Formula & Space group & Case & Functional & Remark & Result \\
\hline
Al$_{3}$P$_{2}$As & Cm, #8 & - & GFN1-xTB (tight binding) & - & bulk modulus K 69 GPa \\
Hf2ZrNbO8 & P2 & - & r²SCAN & - & mass per unit volume 6.707 g cm⁻³; avg. NN distance r$_{NN}$ 2.046 Å; lattice constant a 5.654 Å; b lattice parameter 5.647 Å; c 5.901 Å; β angle of the conventional unit cell 118.5 ° \\
Sn$_{4}$Ge$_{2}$SeTe$_{5}$ & P3m1, #156 & +3% equibiaxial strain in (0001) & SevenNet-0 (machine-learned potential) & - & V/N 31.4 Å^3/atom \\
ordered Ge$_{2.5}$Si$_{0.5}$N$_{4}$ & I$\bar{4}$, #82 & - & LDA & doubtful & harmonic mean of the directional hole effective masses 1.427 m₀ \\
In$_{3}$ScO$_{6}$ & P$\bar{3}$m1, #164 & uniaxially strained by +1.6% along [11$\bar{2}$0], zero transverse strain & SevenNet-0+D3(BJ) (machine-learned potential) & - & energy relative to the unstrained structure 2.454 meV/atom; tension-positive uniaxial stress 3.587 GPa \\
Hf4CoIr3Sb4 & P-43m & - & PBEsol & - & formation energy from the elements -0.88 eV atom⁻¹ \\
AlSb$_{2}$BiTe$_{5}$ & P3m1, #156 & - & LDA & doubtful & electronic DOS in a window of about ±0.2 eV centered on the Fermi energy 0.206 states/eV per atom \\
CoCuCdF$_{6}$ & P$\bar{3}$1c, #163 & - & r²SCAN & - & net magnetic moment μ 0.45 μB/atom \\
MgCu4Sn & F-43m & +1.5% uniaxial strain along [110], other dimensions held & PET-OMAD-S (machine-learned potential) & - & energy relative to the unstrained structure 1.721 meV/atom; tension-positive uniaxial stress 2.527 GPa \\
InGa4As5 & R3m & +0.8% uniaxial strain along [1-100] & PBE & - & energy relative to the unstrained structure 0.395 meV/atom; tension-positive uniaxial stress 0.717 GPa \\
Cu$_{2}$SbBr & P3m1, #156 & - & PBEsol & - & V/N 21.5 Å^3/atom \\
SnSi$_{2}$C$_{3}$ & P6$_{3}$mc, #186 & - & r²SCAN & - & lattice constant a 3.242 Å; c 16.04 Å; mass per unit volume 4.798 g cm⁻³; avg. NN distance r$_{NN}$ 1.916 Å \\
Fe$_{2}$SrF$_{8}$ & I422, #97 & - & PBE+U & - & formation energy from the elements -2.92 eV atom⁻¹ \\
CdBa$_{3}$F$_{8}$ & Pm, #6 & uniaxially strained by +2.4% along [100], zero transverse strain & HSE06@PBE & - & calculated minimum direct band gap 6.938 eV \\
AlInB2Sb4 & P-4m2 & +2% biaxial strain in the (110) plane & PET-OMat-S (machine-learned potential) & - & energy relative to the unstrained structure 5.048 meV/atom; mean in-plane normal stress in the tension-positive convention 1.620 GPa \\
NbTaS2Se2 & P3m1 & +3% biaxial strain in the (0001) plane & PBE+D3(BJ) & - & electronic DOS in a window of about ±0.2 eV centered on the Fermi energy 0.871 states/eV per atom; energy relative to the unstrained structure 22.29 meV/atom; mean in-plane normal stress in the tension-positive convention 5.877 GPa \\
Sn$_{2}$W$_{2}$S$_{5}$Te$_{3}$ & P3m1, #156 & - & rev-vdW-DF2 & - & V/N 22.7 Å^3/atom \\
2H-SnS2 & P-3m1 & - & PET-OMat-S+D3(BJ) (machine-learned potential) & - & V/N 22.6 Å^3/atom \\
MoReNa$_{2}$O$_{6}$ & R$\bar{3}$, #148 & sheared by +3.6% between the [1$\bar{1}$00] and [0001] axes & PBE & - & electronic DOS in a window of about ±0.2 eV centered on the Fermi energy 0.280 states/eV per atom; energy relative to the unstrained structure 4.811 meV/atom; σ$_{shear}$ 3.833 GPa \\
1T-HfS2 & P-3m1 & +1.5% shear strain between [1-100] and [0001] & GW (G₀W₀@PBE) & - & calculated minimum direct band gap 2.797 eV \\
TiHf$_{2}$S$_{6}$ & C2/m, #12 & - & r2SCAN0 & - & calculated E$_{g}$ 2.19 eV \\
NbTaLiNaO$_{6}$ & R3, #146 & - & PBE & doubtful: it includes the strain energy of another functional's geometry & formation energy from the elements -2.63 eV atom⁻¹ \\
SbFeO$_{3}$ & R3c, #161 & - & PBE+U & - & V/N 13.5 Å^3/atom \\
CuPt-ordered In$_{0.5}$Al$_{0.5}$P & R3m, #160 & - & PBEsol & - & CBM effective mass 0.32 m₀ \\